Calculated properties

HfSnPt<sub>2</sub>S<sub>8</sub> in P2/m, monoclinic, -1% biaxial strain in the (001) plane / HISS+SOC / computed smallest direct gap: 2.006 eV
sodium hexafluorotantalate in P4<sub>2</sub>/mcm, tetragonal, +4.5% shear strain between [001] and [110] / WC / computed smallest direct gap: 6.099 eV
Y<sub>3</sub>TaS<sub>7</sub> in Cmcm, orthorhombic / r2SCANh / computed smallest direct gap: 1.643 eV
BiSbSeTe2 in R3m / vdW-DF-cx / computed smallest direct gap: 0.205 eV